Calculated properties

single gas-phase pair of neutral He and Co atoms, lowest electronic state found
functional: scalar-relativistic r2SCAN
HOMO energy at 0.05 Å: -4.58 eV
HOMO energy at 0.07 Å: -4.15 eV
HOMO energy at 0.1 Å: -3.52 eV
HOMO energy at 0.125 Å: -3.10 eV
HOMO energy at 0.15 Å: -5.41 eV
HOMO energy at 0.2 Å: -5.41 eV

single gas-phase pair of neutral Te and Ir atoms, lowest electronic state found
functional: scalar-relativistic r2SCAN
HOMO energy at 1.5 Å: -4.45 eV
HOMO energy at 1.6 Å: -4.44 eV
HOMO energy at 1.8 Å: -4.63 eV
HOMO energy at 2 Å: -5.36 eV
HOMO energy at 2.2 Å: -5.59 eV

single gas-phase pair of neutral Na and Re atoms, lowest electronic state found
functional: scalar-relativistic r2SCAN
HOMO energy at 0.6 Å: -5.32 eV
HOMO energy at 0.7 Å: -4.79 eV
HOMO energy at 0.8 Å: -4.37 eV
HOMO energy at 0.9 Å: -3.60 eV
HOMO energy at 1 Å: -3.07 eV
HOMO energy at 1.1 Å: -3.52 eV

single gas-phase pair of neutral In and I atoms, lowest electronic state found
functional: scalar-relativistic r2SCAN
HOMO energy at 2.4 Å: -5.77 eV